Calculated properties

At the r2SCAN level, Ca2Pt3Sb (R-3m) shows a formation enthalpy of -1.0 eV atom⁻¹. According to r2SCAN+rVV10, C18H18N2O (P-1) has a n(N 2p) per atom summed over filled states of 3.4 and an occupied N 2p band center relative to the valence band maximum of -4.92 eV.